{"compound": "Gd(CO3)F", "space_group": "P-62m", "method": "r2SCAN shifted to the HSE06 gap", "long-wavelength refractive index": 1.70, "high-frequency dielectric constant": 2.88, "refractive index at 589 nm": 1.71, "Δn (long-wavelength limit)": 0.074, "birefringence value (Δn) at λ = 589 nm": 0.077, "ν_d": 82}
{"compound": "Zr6PtZn", "space_group": "I4/mmm", "method": "r²SCAN", "remark": "metallic, and in good metals electrons carry most of the heat", "bulk/shear modulus ratio": 2.78, "longitudinal acoustic velocity [km/s]": 4.57, "sound velocity v_T (shear mode) [km/s]": 2.25, "mean acoustic wave velocity [km/s]": 2.53, "θ_D [K]": 273, "minimum lattice contribution to the thermal conductivity [W/m-K]": 0.67}
{"compound": "CoLaSc₂", "space_group": "P4/mmm", "method": "r²SCAN", "imaginary part of the dielectric constant due to interband transitions at 0.5 eV": 31, "imaginary part of the dielectric constant due to interband transitions at 0.75 eV": 28, "imaginary part of the dielectric constant due to interband transitions at 1 eV": 33, "imaginary part of the dielectric constant due to interband transitions at 1.25 eV": 28, "imaginary part of the dielectric constant due to interband transitions at 1.5 eV": 30, "imaginary part of the dielectric constant due to interband transitions at 2 eV": 20}
{"compound": "AsHf₂Sb", "space_group": "P6₃/mmc", "method": "r²SCAN", "avg. Bader charge (Hf) [e]": 1.59, "avg. Bader charge (Sb) [e]": -1.35, "avg. Bader charge (As) [e]": -1.83}
{"compound": "C₉H₁₉Cl₂N₃O₅Pt", "space_group": "P-1", "method": "r2SCAN+rVV10", "nearest-neighbour bond length d(N–H) [Å]": 1.02, "nearest-neighbour bond length d(H–C) [Å]": 1.09, "nearest-neighbour bond length d(C–O) [Å]": 1.22, "nearest-neighbour bond length d(N–C) [Å]": 1.33, "smallest carbon–carbon separation d_min [Å]": 1.51, "nearest-neighbour bond length d(Pt–O) [Å]": 2.01}
{"compound": "HK₃O₁₁S₃", "space_group": "P2₁/c", "method": "r2SCAN shifted to the HSE06 gap", "long-wavelength refractive index": 1.53, "high-frequency dielectric constant": 2.35, "refractive index at 589 nm": 1.54, "Δn (long-wavelength limit)": 0.015, "birefringence value (Δn) at λ = 589 nm": 0.016, "ν_d": 83}
{"compound": "CaO₇Si₂U", "space_group": "C2", "method": "r2SCAN+U", "m_h at 4° to [001] [m_e]": 22}
{"compound": "Br₅ClNbRb₂", "space_group": "I4mm", "method": "r2SCAN+rVV10", "hole effective mass in the ab plane [m_e]": 14}
{"compound": "AgAu₂Y₄", "space_group": "R-3m", "method": "r²SCAN", "hyperbolic window width [eV]": 0.00, "mean imaginary dielectric constant ε₂ due to interband transitions at wavelengths of 800 to 2500 nm": 38}
{"compound": "Ag₂B₂FeO₆", "space_group": "P-1", "method": "r2SCAN+U", "size of the B NMR quadrupolar coupling C_Q [MHz]": 2.64, "highest B NQR frequency [MHz]": 1.33}
{"compound": "La4Ge2Te", "space_group": "I-42d", "method": "r²SCAN", "size of the Ge NMR quadrupolar coupling C_Q [MHz]": 24.2, "highest Ge NQR frequency [MHz]": 3.91, "V_zz(Te) [×10²¹ V/m²]": 8.46, "electric field gradient asymmetry η at the tellurium nucleus": 0.00}
{"compound": "Ag8SeS2", "space_group": "C2/m", "method": "HSE", "calculated energy gap [eV]": 0.0}
{"compound": "CaScY", "space_group": "C2/m", "method": "r²SCAN", "net spin moment [μB/atom]": 0.0}
{"compound": "Fe2TiV3(PO4)6", "space_group": "P1", "method": "r2SCAN+U", "effective density of states in the valence band at 300 K [cm^-3]": 2.1e+20, "splitting between the top valence band and the next same-spin band [eV]": 0.10, "depth of the opposite-spin valence-band top below the VBM [eV]": 0.64}
{"compound": "Sr2ScNbO6", "space_group": "P21/c", "method": "r²SCAN", "avg. Bader charge (Sr) [e]": 1.63, "avg. Bader charge (Sc) [e]": 2.10, "avg. Bader charge (Nb) [e]": 2.86, "avg. Bader charge (O) [e]": -1.37}
{"compound": "C₂H₃CuN₄S", "space_group": "P2₁/c", "method": "r2SCAN+rVV10", "in-plane m_e* [m_e]": 4.9, "electron effective mass m_n* (density of states) [m_e]": 6.2, "conduction band effective density of states N_c at 300 K [cm^-3]": 3.9e+20, "energy separation to the next conduction band [eV]": 0.00, "hole effective mass [m_e]": 2.4, "in-plane m_h* [m_e]": 2.2}